Simulation summary

When C2NbV2 (space group R-3m) is calculated with r²SCAN, the formation energy from the elements is -0.57 eV/atom.

When AgBr6Cs2La (space group Fm-3m) is calculated with r2SCAN+rVV10, the volume is 37.1 Å^3/atom.

When ordered Mg0.75Zn0.25Zr3 (space group P4/mmm) is calculated with r²SCAN, the mean Bader charge on magnesium atoms is 1.42 e, the mean Bader charge on zirconium atoms is -0.24 e and the mean Bader charge on zinc atoms is -1.35 e.

When Ba2Ga3Ge4Zn (space group P-4m2) is calculated with r²SCAN, the barium 5d density of states at the Fermi energy per eV per barium atom is 0.15, the zinc 3d density of states at the Fermi energy per eV per zinc atom is 0.003, the gallium 4s density of states at the Fermi energy per eV per gallium atom is 0.070, the gallium 4p density of states at the Fermi energy per eV per gallium atom is 0.16, the germanium 4s density of states at the Fermi energy per eV per germanium atom is 0.038 and the germanium 4p density of states at the Fermi energy per eV per germanium atom is 0.23.

We ran r2SCAN+U on Cs2Cu3HfF12 (space group R-3m) and found that its mean Bader charge on cesium atoms is 0.95 e, its mean Bader charge on copper atoms is 1.45 e, its mean Bader charge on hafnium atoms is 2.89 e and its mean Bader charge on fluorine atoms is -0.76 e.

We ran r²SCAN on Y3ScPd2 (space group Immm) and found that its product of resistivity and electron mean free path along the least favourable axis is 39.0 ×10⁻¹⁶ Ω m².

When Ce3Cl4O4Pu (space group P4mm) is calculated with r2SCAN+U, the size of the spin moment per cerium atom with spin-orbit interaction included is 0.93 μB, the size of the spin moment per plutonium atom with spin-orbit interaction included is 4.23 μB and the net μ_spin (SOC) is 7.82 μB per formula unit.

When Ca2H5Ir (space group I4mm) is calculated with r²SCAN, the mh* (ab plane) is 1.4 m0 and the hole effective mass along c is 1.2 m0.

We ran r2SCAN+U on La3NiAl2O9 (space group P-3m1) and found that its average volume of lanthanum atoms by Bader partitioning is 16.8 Å3, its average volume of nickel atoms by Bader partitioning is 7.0 Å3, its average volume of aluminum atoms by Bader partitioning is 3.0 Å3 and its average volume of oxygen atoms by Bader partitioning is 11.3 Å3.

We ran r²SCAN on Ni5Al2Ge (space group I4/mmm) and found that its volume is 11.4 Å^3/atom.

When NiO2Rb2 (space group I4/mmm) is calculated with r2SCAN+U, the modulus of elasticity in shear is 12.9 GPa, the Young's modulus of elasticity is 33.9 GPa, the negative ratio of transverse to axial strain is 0.31, the density is 3.85 g/cm³, the bulk modulus B is 29.0 GPa and the elastic anisotropy (universal index) is 0.94.

We ran r2SCAN+rVV10 on BaSe2Tl2 (space group R-3m) and found that its me* (DOS) is 1.8 m0, its 300 K effective density of conduction-band states NC is 5.9e+19 cm^-3, its energy difference between the first and second conduction bands is 0.57 eV, its valence-band hole effective mass is 0.40 m0, its effective hole mass for density of states calculations is 0.38 m0 and its 300 K effective density of valence-band states NV is 5.8e+18 cm^-3.

When Bi3NbO9Zr (space group P21) is calculated with HSE, the theoretical min. direct gap is 4.26 eV, the bandgap calculated with spin–orbit coupling (SOC) is 3.64 eV and the theoretical direct gap Eg,dir with spin-orbit coupling included is 3.80 eV.

We ran r²SCAN on Ti2Pd2Cu2InAl (space group P-4m2) and found that its bulk modulus K is 152 GPa.

We ran HSE on Br8Co2RbSc (space group C2/m) and found that its theoretical min. direct gap is 3.63 eV.

When C30H22Br8Cd2N4O12 (space group P-1) is calculated with r2SCAN+rVV10, the number of 2p electrons per carbon atom in filled states is 2.6, the mean energy of the filled carbon 2p states measured from the valence band edge is -5.08 eV, the number of 2p electrons per oxygen atom in filled states is 4.8, the mean energy of the filled oxygen 2p states measured from the valence band edge is -3.76 eV, the number of 4p electrons per bromine atom in filled states is 5.0 and the mean energy of the filled bromine 4p states measured from the valence band edge is -2.52 eV.